DFT results

We ran r2SCAN+SOC on the (100) surface of Sc2Pd2Ag (P4/mbm) (3.7 Å film) and found that its vacuum work function is 3.82 eV.
When the (110) face of Ru1 Ta1 V2 (F$\bar{4}$3m) (4.3 Å thick film) is calculated with LDA, the vacuum work function is 4.36 eV.